* ScWB4 in Pbam, (010) surface: r2SCAN meta-GGA surface energy 2.91 J/m2
* Mg4Al3Cr4AsS16 in P2/m, (102) surface: r2SCAN meta-GGA surface energy 0.93 J/m2
* Zr₃Ta₂Ga₃(101̄1) slab in P6₃/mcm, #193: r2SCAN+rVV10 surface energy 2.54 J/m2
* TiPt₇(114) slab in I4/mmm, #139: r2SCAN meta-GGA surface energy 1.80 J/m2
* Nb₂PtTe₆(0001) slab in P3̄1m, #162: r2SCAN+rVV10 surface energy 0.17 J/m2
* Fe2Co5Sn in Pbam, (010) surface: r2SCAN meta-GGA surface energy 1.47 J/m2
* TaW(111) slab in Fd3̄m, #227: r2SCAN meta-GGA surface energy 3.44 J/m2
* LaPd₂In₂(111) slab in P2₁/m, #11: r2SCAN meta-GGA surface energy 0.98 J/m2
* ordered Hg₀.₄Cd₀.₄Zn₀.₂Te(100) slab in C2, #5: r2SCAN+rVV10 surface energy 0.32 J/m2
* Hf₂CoCuSn₂(011̄2) slab in P3m1, #156, treated as non-magnetic: r2SCAN meta-GGA surface energy 1.71 J/m2
* chalcopyrite CuBSe₂(102) slab: r2SCAN meta-GGA surface energy 0.38 J/m2
* ScSi3 in Cmcm, (130) surface: r2SCAN meta-GGA surface energy 1.18 J/m2
* Sc6Rh2Sn in Immm, (111) surface: r2SCAN meta-GGA surface energy 1.35 J/m2
* ordered AlSb₀.₅As₀.₅(112) slab in P4̄m2, #115: r2SCAN+rVV10 surface energy 0.81 J/m2
* Hf2Ni2Pd in P4/mbm, (201) surface, no spin: r2SCAN meta-GGA surface energy 1.95 J/m2
* TiNbB₂(001) slab in Amm2, #38: r2SCAN meta-GGA surface energy 2.73 J/m2
* Ta₁₁NbN₁₂(112̄0) slab in R32, #155: r2SCAN meta-GGA surface energy 3.02 J/m2
* YNbSi(001) slab in P4/nmm, #129: r2SCAN+rVV10 surface energy 1.12 J/m2
* Cd16Be7RhO24 in P1, (110) surface: r2SCAN meta-GGA surface energy 1.06 J/m2
* Zr₂Mn₃Ir(112̄6) slab in R3̄m, #166: r2SCAN meta-GGA surface energy 2.22 J/m2
* TcCd₁₁As₂₄(001) slab in C222, #21: r2SCAN+rVV10 surface energy 0.69 J/m2
* La₈Sc₇SbO₂₄(203̄) slab in P1̄, #2: r2SCAN meta-GGA surface energy 0.95 J/m2
* Ti3PN in Cmcm, (131) surface: r2SCAN meta-GGA surface energy 2.05 J/m2
* CaPd₂Ag(112) slab in I4/mmm, #139: r2SCAN meta-GGA surface energy 1.05 J/m2
* CaAg2Ga in Pnma, (001) surface: r2SCAN meta-GGA surface energy 0.91 J/m2
* Y₂Cu₃Ga₅(120) slab in Ibam, #72: r2SCAN meta-GGA surface energy 1.27 J/m2
* MgIn2GeN4 in I-42m, (110) surface: r2SCAN meta-GGA surface energy 1.71 J/m2
* Y7ScCr8Te8O48 in P-1, (10-1-2) surface: r2SCAN+U (remark: may be polar) surface energy 1.33 J/m2
* Ac₇Rh₅(011) slab in Cmcm, #63: r2SCAN meta-GGA surface energy 0.72 J/m2
* ordered Cd₀.₂₅Zn₀.₇₅O(112̄1) slab in P3m1, #156: r2SCAN meta-GGA surface energy 1.10 J/m2
* Mg₄Ag₂Ga₅(001) slab in P2/m, #10: r2SCAN meta-GGA surface energy 0.86 J/m2
* Ti3SiC2 in P63/mmc, (10-11) surface: r2SCAN meta-GGA surface energy 2.32 J/m2